First-principles data

Within transition-state theory on r²SCAN+rVV10, H2O adsorbed on a full inhibitor layer of acetic acid (bound by AcOH + OH* → C2H3O2* + H2O; 4.5 per nm²) on hydroxylated monoclinic ZrO2(-111), with 4.5 bridging OH per nm² (1.33 nm² cell, gas at 10 Pa) (remark: this method missed its lab check on layers' densities and losses) is found to have a log10 of the equilibrium site occupancy (fraction of sites) by the intact molecule at 250 °C, neglecting reactions of -0.9.
Within transition-state theory on optB88-vdW//r²SCAN+rVV10, bis(ethylcyclopentadienyl)ruthenium adsorbed on a full inhibitor layer of ethanethiol (bound by EtSH → C2H5S* + ½ H2; 6.1 per nm²), less one molecule per cell, on clean (111) surface of copper (1.48 nm² slab cell, gas phase at 10 Pa) (remark: not checked against measurements; with estimated vibrations) is found to have a log10 of the equilibrium site occupancy (fraction of sites) by the intact molecule at 250 °C, neglecting reactions of -5.5.
H2 adsorbed on AlN(0001), with NH2 on three in four of the top Al atoms and NH3 on the rest, carrying the product of N-H* + Mo(NtBu)2(NMe2)2 → N-Mo(NtBu)2(NMe2)* + HNMe2 (1.00 nm² slab cell, gas phase at 10 Pa) was studied in transition-state theory on ωB97M-V//r²SCAN+rVV10 (remark: not checked against measurements; the polar slab has an unscreened field; the precursor's own reaction is doubtful), where its log10 of the equilibrium site occupancy (fraction of sites) by the intact molecule at 250 °C, neglecting reactions equals -6.1.
Tetrakis(dimethylamido)hafnium adsorbed on a full inhibitor layer of pivalic acid (bound by tBuCOOH + NH2* → C5H9O2* + NH3; 3.4 per nm²), less one molecule per cell, on amorphous Si3N4 with 4.3 NH2 and 4.3 NH per nm² (1.16 nm² cell, gas at 10 Pa) was studied in transition-state theory on HSE06-D3(BJ)//r²SCAN+rVV10 (remark: not checked against measurements; one patch of a glass that a learned potential made; the slab has a lower form; with estimated vibrations), where its log10 of the equilibrium site occupancy (fraction of sites) by the intact molecule at 250 °C, neglecting reactions equals -8.1.
H2 adsorbed on amorphous Ta₂O₅ surface of 4.7 OH/nm² carrying the O-MoF₅* product of the MoF₆ step O-H* + MoF₆ → O-MoF₅* + HF (1.27 nm² slab cell, gas phase at 10 Pa) was studied in transition-state theory on rev-vdW-DF2//r²SCAN+rVV10 (remark: not checked against measurements; one patch of a glass that a learned potential made; the precursor's own reaction is doubtful; the slab has a lower form), where its log10 of the equilibrium site occupancy (fraction of sites) by the intact molecule at 250 °C, neglecting reactions equals -7.7.
Within transition-state theory on optB88-vdW//r²SCAN+rVV10, (benzene)(1,3-cyclohexadiene)ruthenium adsorbed on a full inhibitor layer of bis(dimethylamino)dimethylsilane (bound by SiMe2(NMe2)2 + H* → SiC4H12N* + C2H7N; 2.1 per nm²), less one molecule per cell, on amorphous SiO2 with 4.1 OH per nm² (1.45 nm² cell, gas at 10 Pa) (remark: not checked against measurements; one patch of a glass that a learned potential made; the reference layer relaxed to a lower form; the slab has a lower form; with estimated vibrations) is found to have a log10 of the equilibrium site occupancy (fraction of sites) by the intact molecule at 250 °C, neglecting reactions of -4.3.
Tricarbonyl(trimethylenemethane)ruthenium adsorbed on a full inhibitor layer of 3-hexyne (bound by hexyne → C6H9* + ½ H2; 3.4 per nm²), less one molecule per cell, on clean (0001) surface of cobalt (1.47 nm² slab cell, gas phase at 10 Pa) was studied in transition-state theory on optB88-vdW//r²SCAN+rVV10 (remark: not checked against measurements; the reference layer relaxed to a lower form; with estimated vibrations), where its log10 of the equilibrium site occupancy (fraction of sites) by the intact molecule at 250 °C, neglecting reactions equals -5.9.
MoO2Cl2 adsorbed on a full inhibitor layer of hexafluoroacetylacetone (enol) (bound by Hhfac + OH* → C5HO2F6* + H2O; 2.7 per nm²) on amorphous Al₂O₃ with 7.2 OH/nm² (1.11 nm² slab cell, gas phase at 10 Pa) was studied in transition-state theory on optB88-vdW//r²SCAN+rVV10 (remark: not checked against measurements; one patch of a glass that a learned potential made; the slab has a lower form; with estimated vibrations), where its log10 of the equilibrium site occupancy (fraction of sites) by the intact molecule at 400 °C, neglecting reactions equals -9.0.